Calculated properties

- a-SiOCN (11 at.% H, Si40O40N18C10H14 supercell), reaction Si-N + HCl → Si-Cl + H-N of one molecule with one Si-N bond, at one 1.72 Å bond picked for a low transition state, with the attacked Si bonded to 1 O and 3 N, and the leaving N to 1 H and 2 Si at angles of 116° and 116° to the bond, at the transition state: r²SCAN+rVV10 (remark: the glass is a bond-switching model; the highest of 2 saddles; the attacked bond doesn't fully break) net atomic charge on the attacked Si (Bader) 3.14 e, AIM charge on the departing nitrogen atom -1.99 e, atoms-in-molecules (AIM) net charge of the molecule's chlorine -0.34 e, q_Bader(transferred H) 0.34 e
- wurtzite Al0.75Sc0.25N with Y on 8.33% of the cation sites, (0001) film at -3% biaxial strain, one quasi-random Al32Sc12Y4N48 cell, uniform polarization reversal through the layered hexagonal structure: r²SCAN+rVV10 Ps = ΔP/2 along the c axis 126.9 μC/cm2, average relative displacement of anions and cations on polarization reversal 1.244 Å, average dynamical charge per anion along the switching path -2.91 e
- 2-atom nickel nucleus on the graphene surface, lowest-energy structure found, unreacted with the surface: rev-vdW-DF2 (remark: the same calculation in r2SCAN+rVV10 missed its lab check; the program warned about an electronic state) energy released per atom on forming the adsorbed cluster from free gas-phase atoms (positive if exothermic) 2.00 eV
- hexagonal Pt2Si3 (P6_3/mmc): r²SCAN+rVV10//rev-vdW-DF2 (remark: has imaginary modes) enthalpy of formation at 298 K (harmonic approximation) -0.526 eV atom⁻¹
- Sr-substituted anatase TiO2 with 1 Sr on the Ti sublattice and 1 vacancy on the O sublattice per 8 f.u., most stable ordering identified (P1), optimized at zero stress, undistorted anatase axes labeled so that a ≤ b, single-domain state at 0 K and fixed strain: GGA-PBEsol (remark: the same calculation in r2SCAN+rVV10 missed its lab check; the anatase cell is probably only metastable; the anatase cell is partly reconstructed) secant permittivity along a between ±1 MV/cm 30.0, induced polarization along the a axis at 1 MV/cm for the stiffer field polarity 2.50 μC/cm2, stored energy density at 1 MV/cm along a (stiffer field polarity) 1.24 J/cm³, ΔPa at E = 1 MV/cm (softer polarity) 2.64 μC/cm2, volumetric energy density on charging to 1 MV cm⁻¹ in the dielectrically softer sense along a 1.33 J/cm³
- α-cristobalite SiO2(101) with 4.9 single silanols per nm², band of the umbrella of CH3 bonded to N (mixed with the antisymmetric deformation of CH3 bonded to Si; 2 modes per cell) at the reacting site after the step O-H* + SiMe2(NMe2)2 → O-SiMe2(NMe2)* + HNMe2, 1.6 nm² cell: r²SCAN+rVV10 (remark: such values missed their lab check in r2SCAN+rVV10; the product may have lower forms) intensity-weighted average harmonic wavenumber 1454 cm⁻¹, harmonic frequency with H replaced by D 1104 cm⁻¹
- amorphous Ta2O5 surface at a coverage of 4.7 OH per nm², surface O atom (bonded to H and Ta, and to Al of the adsorbate; 2.2 Å below the adsorbate-free surface's top heavy atom) beside the adsorbed product of the step O-H* + AlMe3 → O-AlMe2* + CH4, areal coverage of 0.79 per square nanometer: HSE06 ΔSCF on r²SCAN+rVV10 geometries (remark: its lab check passed, but had no case like this; one small patch, and a learned potential made the glass; the surface is metastable, as it has a lower form; the product may have lower forms) O 1s XPS binding energy referred to the vacuum level of the surface before adsorption and calibrated to a single measured peak 536.60 eV, O 1s core-level shift with respect to the substrate line 1.28 eV
- BH2F* dissociation to BH2* + F* at the (111) surface of molybdenum: rev-vdW-DF2 transition-state B–F bond length for the bond being broken 1.84 Å, transition-state imaginary-mode wavenumber with immobile slab atoms, sign dropped 310 cm⁻¹, q_Bader(ads) at the TS -1.09 e, ΔE_ZPE‡ for the forward reaction -0.03 eV
- reaction Ir(acac)* → Ir(CH3C(O)CC(CH3)O)* + H* on Ir(111), acac: acetylacetonate: RPBE//rev-vdW-DF2 (remark: this method puts whole depositions too far uphill) ΔE of reaction with adsorbates at infinite separation 0.08 eV
- Si0.5Ge0.5(100)-(2×1), with one H on each dimer atom, etch step H(g) → H (on its neighbour Si), with the surface's Ge-Si parted (the first reaction of H• near the Ge-Si back bond of (*Si)2GeH2; once the site has reacted with 1 H2), at a site where one Si atom starts bonded to Si at 2.36, Ge at 2.38, Ge at 2.39, Ge at 2.40 Å, 1.22 nm² cell: RPBE//r²SCAN+rVV10 (remark: not checked against measurements; one random arrangement of the alloy) reaction energy relative to the separated reactants -0.96 eV
- GaAs (F-43m) with Si on 3.7% of the As sites (8.1×10²⁰ cm⁻³), periodic array of neutral dopants, at the undoped r2SCAN lattice, no spin-orbit coupling: HSE06 on r²SCAN geometries (remark: not checked against measurements) VBM energy of the doped crystal relative to the pristine VBM, after alignment at the host cores 0.158 eV, spectral weight PKm(k) of the valence band edge state 94 %, atom-projected weight of Si at the valence band edge EV 5.0 %, CBM shift upon doping, with host-core alignment 0.089 eV, unfolded spectral weight of the conduction band minimum 95 %, Si contribution to the conduction band minimum 0.6 %
- the aqueous equilibrium [Fe(CN)5(H2O)]³⁻ + CN⁻ ⇌ [Fe(CN)6]⁴⁻ + H2O, ligand, in any protonation state: cyanide: ωB97M-V/SMD//B3LYP-D4 with 12 explicit outer waters (remark: this method missed its lab check; the method's mean absolute error on like measurements is 1.8 log units; a species may have a lower form) binding constant expressed as log10 K at 25 °C 6.7, standard Gibbs free energy of reaction at 25 °C -38.1 kJ/mol